## S at the (101̄1)[12̄10] symmetric tilt grain boundary in hcp Ru, solute coverage of 1.52 nm⁻²
r2SCAN results
remark: this method missed its lab check
minimum segregation energy over all sites, relative to the most stable bulk Ru site (negative if bound): -1.06 eV